First-principles data

1. Ga2Ge2O7 (010) surface (#14), 14.6 Å film: vdW-DF3-opt1 (remark: doubtful: it includes the strain energy of another functional's geometry) surface formation energy 1.08 J/m2